C₁₁H₁₈N₄O₅SZn (P1̄) was studied in r2SCAN+rVV10, where its mean atoms-in-molecules (AIM) basin volume for N equals 12.6 Å3, its mean atoms-in-molecules (AIM) basin volume for H equals 5.5 Å3, its mean atoms-in-molecules (AIM) basin volume for Zn equals 11.0 Å3, its mean atoms-in-molecules (AIM) basin volume for C equals 9.8 Å3, its mean atoms-in-molecules (AIM) basin volume for O equals 16.8 Å3 and its mean atoms-in-molecules (AIM) basin volume for S equals 3.5 Å3.
CsRb2K3F6 (C2/m) was studied in DFT-r2SCAN, where its b-axis hole effective mass equals 4.4 m0 and its mh* along c equals 6.3 m0.
Be₂MgTeO₆ (C2/c) was studied in DFT-r2SCAN, where its EFG tensor eigenvalue Vzz for Mg equals 1.85 ×10²¹ V/m², its asymmetry parameter of the electric field gradient at Mg equals 0.40, its magnitude of CQ(Mg) equals 8.89 MHz, its highest NQR transition frequency for Mg equals 2.59 MHz, its EFG tensor eigenvalue Vzz for Be equals 0.23 ×10²¹ V/m² and its asymmetry parameter of the electric field gradient at Be equals 0.43.
Within DFT-r2SCAN, Al₂GaNi₃ (P4/mmm) is found to have an elastic stiffness constant C11 of 222 GPa, an elastic stiffness constant C12 of 157 GPa, an elastic stiffness constant C13 of 156 GPa, an elastic stiffness constant C33 of 224 GPa, an elastic stiffness constant C44 of 123 GPa and an elastic stiffness constant C66 of 124 GPa.